DFT results

Crystal; Space group; System; Method; Remark; Result
barrier-top structure of the gas-phase ligand exchange Ti(CH3)Cl3 + SiH3N(CH3)2 → Ti(N(CH3)2)(CH3)Cl2 + SiH3Cl; -; singlet pathway; ωB97X-D3(BJ); -; "magnitude of the imaginary vibrational frequency 112 1/cm; overall charge on the first reactant's atoms by Hirshfeld (stockholder) partitioning -0.06 e"
subsurface interstitial B under the Al-terminated Al3Ti(110) surface; -; 1.4 B atoms/nm², most stable site 2.15 to 5 Å deep; rev-vdW-DF2; -; "lowest of the three vibrational frequencies of B (host atoms fixed) 472 1/cm; second lowest of the three B normal-mode frequencies in a rigid host 477 1/cm; ν_max(B) (highest of 3 modes, fixed host) 484 1/cm"
second intermediate in the aqueous cleavage of the Ge-O bond of Ge(OH)3-OSiH3 (a cluster model of SiGe's oxide) by H3PO4; -; "2 further explicit waters, etchant at 1 mol/L, associative path; at this point: adduct"; ωB97M-V/SMD//B3LYP-D4; -; "WBI(Ge–O_leaving) 0.35; IAO charge on the central Ge atom 1.75 e; IAO-derived partial atomic charge on the O being displaced -0.83 e"
HBr adsorbed on Pt(111), with a quarter layer of O in fcc hollows (2×2); -; coverage 0.94 per nm², intact; vdW-DF2; "not checked against measurements; at best metastable, as a reacted form is lower in r2SCAN+rVV10"; E_ad (negative values indicate attraction to the surface) -0.33 eV
Ta(CH3O)2(NH2)3 + NH3 → Ta(CH3O)(NH2)4 + CH3OH (gas-phase protonolysis); -; -; ωB97M-V//ωB97X-D3(BJ); -; "Eckart transmission coefficient for the highest-energy transition state at 100 °C 1; Eckart transmission coefficient for the highest-energy transition state at 200 °C 1; Eckart transmission coefficient for the highest-energy transition state at 300 °C 1; Eckart transmission coefficient for the highest-energy transition state at 400 °C 1"
rock-salt AlN co-doped with 8.33 at.% Mg and 8.33 at.% Sn (cation basis); -; zero pressure, one Al40Mg4Sn4N48 SQS; DFT (r2SCAN); the same calculation in r2SCAN+rVV10 missed its lab check; energy above the wurtzite phase 343.9 meV per formula unit
perovskite-phase SrZrO3 with C occupying 1 of the Zr sites in 8 formula units; -; no residual stress, S.G. P1, a ≤ b ≤ c in the pseudocubic frame, single domain at 0 K under constant strain; r2SCAN+rVV10 with PBEsol's Born charges and ε∞; this method missed its lab check; "average static permittivity ⟨ε_s⟩ 27.0; static ε_r (E ∥ a) 27.3; static ε_r along b 25.8; static dielectric constant along c 28.0"
a shorted capacitor of tetragonal (P4mm) BaTiO3 (001) between Pt(001) electrodes; -; 17 cation planes thick, ending in BaO, fcc Pt strained to fit the film, abrupt single-domain model, with Sr in place of all the outermost cations at its top interface, polarized away from the top interface; PBEsol on r2SCAN+rVV10 geometries; not checked against measurements; change in conduction band offset at the top electrode relative to the stoichiometric interface 0.27 eV
polar orthorhombic (Pca21) HfO2 with Al on 3.12% of the cation sites and P on 3.12% of the cation sites; -; stress-free, one quasi-random Hf30AlPO64 cell, uniform polarization reversal with oxygen crossing the cation planes, through Pbcm; DFT (LDA); "the same calculation in r2SCAN+rVV10 missed its lab check; a more distorted form of the stress-free polar phase is lower; real films switch at far lower fields"; "ideal coercive field from the steepest point of the switching energy profile, forward 32.0 MV/cm; theoretical intrinsic coercivity from the steepest slope of the polarization-reversal path, backward 30.8 MV/cm"
an interstitial O2 molecule in amorphous Ga-Zn oxide (Ga:Zn = 1:1); -; -; HISS; "a learned potential made the glass; not checked against measurements, and a related check on crystals missed"; standard deviation of the effective correlation energy (U) for sites next to voids 0.53 eV
intermediate of water-mediated Si-O bond cleavage in Si(OH)F2-OSiH3 (SiO2 cluster model) in aqueous solution; -; "no further explicit waters, etchant at 1 mol/L, associative path; at this point: adduct"; B3LYP-D4/C-PCM; -; interatomic distance r(Si-O) for the bond to the departing group 1.629 angstrom
hexagonal Re; P6_3/mmc; free-standing wire, 1.25 nm across and running along [2-1-10],, 23-atom repeat unit; PBEsol on rescaled r2SCAN geometries; this method missed its lab check on elements' work functions; workfunction ϕ 4.81 eV
elementary step *N2H4 → 2 *NH2 on Ru(0001) in the presence of 5.9 preadsorbed CH3 species per nm²; -; cell cross-section 1.02 nm^2; optB88-vdW//rev-vdW-DF2; not checked against measurements; ΔE of reaction with adsorbates at infinite separation -1.77 eV
Zr(NEtMe)4 adsorbed on a free monolayer of WS2; -; coverage 0.72 per nm², intact; r2SCAN+rVV10; -; "E_def(surface) 0.00 eV; ΔE_def of the adsorbate 0.05 eV; adsorbate-surface interaction energy E_int at the adsorbed geometry -0.89 eV; E_c^nl contribution to E_ads -0.73 eV"
single Zn-for-Ru substitution 2.1 Å under the mixed Al–Ru termination of RuAl(110); -; -; r2SCAN+rVV10 on rescaled rev-vdW-DF2 geometries; "the same calculation in rev-vdW-DF2 missed its lab check on pure metals; the slab may have a lower magnetic state"; "Zn_Ru defect formation energy with chemical potentials from solid Zn and solid Ru 0.25 eV; energy change on moving the impurity to this site from an equivalent site 4.2 Å below the surface -0.21 eV"
hydroxylated HfO2 (monoclinic) (-111), 2.3 terminal + 2.3 bridging OH/nm^2; -; reaction O-H* + V(NMe2)4 → O-V(NMe2)3* + HNMe2 (first ligand exchange), periodic surface cell, 1.31 nm²; rev-vdW-DF2//r2SCAN+rVV10; "r2SCAN+rVV10 missed its lab check on barriers; a lower path may exist"; "activation energy from the adsorbed state 0.27 eV; ΔE‡ measured from the infinitely separated reactants -0.81 eV; reverse activation energy from the adsorbed products 0.87 eV"